Computed values

PBEsol gives Tl2ZnF4 (I4/mmm) a hole effective mass (harmonic mean over directions) of 1.617 m_e.
r2SCAN gives WIn6O12 (R-3, rhombohedral) (+2.4% biaxial strain in (10-10), no Poisson relaxation) a hole effective mass (harmonic mean over directions) of 5.931 m_e and a mean in-plane stress σ∥ (positive = tensile) of 8.521 GPa.
PBEsol predicts that Al15La3Ge5O37 (Cc, monoclinic) (remark: doubtful: the cell isn't fully relaxed) has a hole effective mass (harmonic mean over directions) of 3.441 m_e, a Hill shear modulus of 57.72 GPa, an aggregate Young's modulus Y (VRH) of 150.2 GPa, a VRH Poisson's ratio of 0.301 and an aggregate compressional wave velocity VP of 6.512 km/s.
r2SCAN+rVV10 predicts that ZnSnSSe (P3m1, trigonal) (+3% biaxial strain in (0001), no Poisson relaxation) has a hole effective mass (harmonic mean over directions) of 0.490 m_e, an elastic strain energy of 16.45 meV per atom and a mean in-plane stress σ∥ (positive = tensile) of 3.361 GPa.
r2SCAN gives Ge4RuP4 (P1, triclinic) (-2.25% [100] uniaxial strain, lateral dimensions fixed) a hole effective mass (harmonic mean over directions) of 1.075 m_e, an elastic strain energy of 6.050 meV per atom and a tension-positive uniaxial stress of -4.596 GPa.
r2SCAN gives palmierite-type V2Ba3O8 (-1% (0001) biaxial strain) a hole effective mass (harmonic mean over directions) of 2.270 m_e, an elastic strain energy of 1.566 meV per atom and a mean in-plane stress σ∥ (positive = tensile) of -1.319 GPa.
GLLB-SC gives Ta2SrO6 (P-31m, trigonal) (+1.2% (10-10) biaxial strain) (remark: doubtful) a hole effective mass (harmonic mean over directions) of 1.578 m_e.
HSE06 predicts that K3AsP2 (C2/c) (+1.6% uniaxial strain along [100], other dimensions held) (remark: doubtful) has a hole effective mass (harmonic mean over directions) of 2.116 m_e.
GFN1-xTB (tight binding) gives W2ZrSe8 (P-3m1, trigonal) (remark: doubtful) a hole effective mass (harmonic mean over directions) of 1.404 m_e.
r2SCAN+SOC gives NiAs-type BaO (P6_3/mmc, hexagonal) (remark: doubtful) a hole effective mass (harmonic mean over directions) of 1.009 m_e.
revTPSS predicts that Sn2Pb2MgTe5 (R3m, rhombohedral) has a hole effective mass (harmonic mean over directions) of 0.118 m_e.
rVV10 predicts that CBr3F (Pnma) (at 1.5 GPa) (remark: doubtful) has a hole effective mass (harmonic mean over directions) of 2.523 m_e.